Simulation summary

| Crystal | Space group | System | Functional | Remark | Result | measured |
|---|---|---|---|---|---|---|
| delafossite AgAlO2 | R-3m | at 6 GPa | DFT-PBEsol | - | lowest ω_opt(Γ) (< 0 if imaginary) 95.83 cm^-1; mean phonon thermal conductivity κph at a temperature of 300 K 57.97 W/mK; basal-plane (⊥ c) lattice thermal conductivity at room temperature 62.52 W/mK; lattice contribution to the c-axis thermal conductivity at room temperature 48.87 W/mK; Tr(κL)/3 at room temperature with zero isotopic mass variance 58.75 W/mK | - |
| SrCuSi | #194 | - | DFT-HSE06 | without LO-TO splitting | highest optical phonon frequency at Γ 292 cm^-1 | - |
| MoRuIrO6 | #156 | ε_biax = -1% in the (0001) plane | DFT-PBEsol | without LO-TO splitting | highest optical phonon frequency at Γ 597 cm^-1 | - |
| PdCl3F | #8 | - | DFT-r2SCAN | - | electronic density of states near the Fermi level (within about 0.4 eV) 0.549 states/eV per atom; max. Γ phonon freq. (computed cell) 602.0 cm^-1; PdF4–PdCl4 mixing energy (I41md endmembers as reference) 15.02 meV per atom | - |
| Sn3O4 (tritin tetroxide) | #14 | ε_biax = +1.2% in the (100) plane | r2SCAN+rVV10 | - | energy relative to the unstrained structure 2.465 meV per atom; average in-plane normal stress (+ tensile, − compressive) 1.987 GPa | - |
| SrMoF6 | P312 | +1.6% biaxial strain in the (11-20) plane | DFT-PBEsol | - | average volume per atom 17 Å3/atom | - |
| K2NaPO4 | #82 | - | DFT-PBEsol | - | formation energy -2.2 eV per atom | - |
| Al3Ni2 | #71 | ε_biax = -2% in the (100) plane | PET-MAD-S 1.6 (machine-learned potential) | without LO-TO splitting | highest optical phonon frequency at Γ 396 cm^-1 | - |
| Co2NiAl | #123 | - | MACE-MPA-0 (machine-learned potential) | - | average volume per atom 11 Å3/atom | - |
| WPt3 | #123 | - | BEEF-vdW | - | electronic density of states near the Fermi level (within about 0.2 eV) 0.738 states/eV per atom; mean carrier speed at the Fermi energy 5.412 10⁵ m/s | - |
| PtSbTe | Pmn21 | - | mBEEF | - | electronic density of states near the Fermi level (within about 0.2 eV) 0.500 states/eV per atom | - |
| InGa3BNP4 | #8 | - | DFT-PBEsol | - | average volume per atom 17 Å3/atom | - |
| TiCuAl2 | #44 | lattice parameters set to CoCuAl2 values | DFT-HSE06 | - | electronic density of states near the Fermi level (within about 0.2 eV) 0.604 states/eV per atom; mean carrier speed at the Fermi energy 4.902 10⁵ m/s | - |
| KNaAu2S2 | #38 | - | MACE-MPA-0+D3(BJ) (machine-learned potential) | - | lowest ω_opt(Γ) (< 0 if imaginary) 27.62 cm^-1 | - |
| In2PdNi | #123 | shear strain of +2.25% between the [001] and [100] directions | HSEsol | - | calculated band gap Eg 0.0 eV | - |
| Cd2Zn2S3Se | R3m | - | HLE16 | - | harmonic mean of the directional hole effective masses 0.593 m_e | - |
| CoB | Pnma | +3% biaxial strain in the (010) plane, other dimensions held | TM | - | calculated band gap Eg 0.0 eV | unstrained CoB (Pnma): band gap = 0 eV (a metal, no gap) |
| Nb4Au | I4/m | - | MACE-MPA-0 (machine-learned potential) | - | formation energy 0.0 eV per atom | - |
| Cr8N | #225 | - | DFT-r2SCAN | doubtful: a missing or small moment may come from starting with too little spin, or none | formation energy 0.4 eV per atom | - |
| Pt2Zn2Si | #164 | - | DFT-r2SCAN | - | average volume per atom 16 Å3/atom | - |
| Ta2CoIr3 | #166 | - | SevenNet-0 (machine-learned potential) | - | lowest ω_opt(Γ) (< 0 if imaginary) -59.08 cm^-1 | - |
| Pt2CdZn | #123 | - | MACE-MPA-0 (machine-learned potential) | - | formation energy -0.5 eV per atom | - |
| Cd3ZnTe4 | #25 | - | DD-r2SCANH+SOC | - | calculated band gap Eg 1.6 eV | - |
| C49 hafnium disilicide | - | - | DFT (LDA) | - | electronic density of states near the Fermi level (within about 0.2 eV) 0.218 states/eV per atom | - |